Calculated properties

formula  system  functional  transition-state cell volume normalized per cation site [Å³]  calculated band gap (at the transition state) [eV]
Pca2₁ HfO2 with 6.25% La on cation sites, compensated by vacancies on 1.56% of O sites  film orientation (111), biaxial strain +1%, one Hf30La2O63 SQS, switching path: uniform, via tetragonal  r²SCAN+rVV10  34.04  3.92